Computed values

compound, symmetry, system, theory, ground-state partial charge on germanium from Bader analysis [e], Bader charge difference Δq of Ge (defective minus pristine crystal) [e]
diamond-cubic Ge, Fd-3m, "P on Ge's site next to interstitial H, at the measured lattice, charge 0, atom: Ge with 1 H at 1.60 Å, 3 Ge at 2.42 Å and 1 P at 3.11 Å, 1.6 Å from the defect", DFT (r2SCAN), 0.28, 0.28